Compound & Symmetry & System & Method & Remark & Result \\
\hline
AuIn4 & Ccce & - & PBEsol & - & density of states within about 0.2 eV of the Fermi level 0.378 states/eV per atom \\
Co & Fm-3m & (001) surface, 13.8 Å film & PBEsol & - & density of states within about 0.2 eV of the Fermi level 1.158 states/eV per atom; spin polarisation near the Fermi level -73.88 %; largest spin moment on one atom 1.849 μB \\
TiNbO4 & - & (100) film, about 10 Å thick ({110} on the underlying tetragonal axes), with Se for the outermost O & PBE & - & density of states within about 0.2 eV of the Fermi level 0.495 states/eV per atom; spin polarisation near the Fermi level 29.58 %; largest spin moment on one atom 0.505 μB \\
lithium aluminum silicide (LiAlSi) & P4/nmm & (001) slab, 19.9 Å film & PBE & - & density of states within about 0.2 eV of the Fermi level 0.162 states/eV per atom \\
Nb & - & (111) film, about 8 Å thick, with Ag for the outermost Nb & r²SCAN & - & density of states within about 0.2 eV of the Fermi level 0.940 states/eV per atom \\
mackinawite (iron monosulfide) & P4/nmm & sheet, 2 layers & rVV10 & doubtful & density of states within about 0.2 eV of the Fermi level 0.530 states/eV per atom \\
alpha-ditantalum carbide & P-3m1 & - & PBEsol & - & density of states within about 0.2 eV of the Fermi level 0.235 states/eV per atom; mean Fermi velocity 4.005 10⁵ m/s \\
epsilon-Ag3Sn & - & - & AM05 & - & density of states within about 0.2 eV of the Fermi level 0.249 states/eV per atom \\